Calculated properties

When Ba2Sc2Sb2S (space group No. 139) is calculated with r2SCAN+rVV10, the DOS at EF with SOC is 0.93 per eV per atom. We ran r2SCAN on TiNiPdAu intermetallic (space group No. 119) and found that its DOS at EF with SOC is 0.38 per eV per atom. When Ta5Nb7 (space group Cmmm) is calculated with r2SCAN, the DOS at EF with SOC is 1.35 per eV per atom and the cohesive energy including spin-orbit coupling is 6.84 eV per atom. When MoPdPt intermetallic (space group No. 62) is calculated with r2SCAN, the DOS at EF with SOC is 0.65 per eV per atom. We ran r2SCAN on TaW4Mo (space group P21/m) and found that its DOS at EF with SOC is 0.36 per eV per atom. We ran r2SCAN+rVV10 on NdAuSb2 (space group P4/nmm) and found that its DOS at EF with SOC is 0.28 per eV per atom. When Mg6AlBi (space group Amm2) is calculated with r2SCAN, the DOS at EF with SOC is 0.34 per eV per atom. We ran r2SCAN on ZrTa intermetallic (space group No. 129) and found that its DOS at EF with SOC is 1.24 per eV per atom and its cohesive energy including spin-orbit coupling is 6.45 eV per atom. When MgAuZn (space group P63/mmc) is calculated with r2SCAN, the DOS at EF with SOC is 0.27 per eV per atom. When La3Pd2PtSn3 intermetallic (space group No. 189) is calculated with r2SCAN, the DOS at EF with SOC is 0.24 per eV per atom. When the gallium tin selenide GaSn4Se6 (space group No. 9) is calculated with r2SCAN+rVV10, the DOS at EF with SOC is 0.14 per eV per atom. When Y4GeSb2As (space group No. 10) is calculated with r2SCAN+rVV10, the DOS at EF with SOC is 0.35 per eV per atom.